When InGaZnO<sub>4</sub> in the R3m structure with 11.1% W occupancy of the Zn positions (dopant density 1.4×10²¹ cm⁻³) (crystal with Ga and Zn in separate layers, periodic array of neutral dopants, at the undoped r2SCAN lattice, a competing form, site symmetry m) is calculated with DFT-r2SCAN (remark: not checked against measurements), the energy relative to the preferred form with site symmetry m is 0.70 eV, the mean nearest-neighbor distance of W is 2.003 Å, the shortest nearest-neighbor distance of W is 1.828 Å, the longest nearest-neighbor distance of W is 2.172 Å and the displacement of W from the lattice site is 0.24 Å.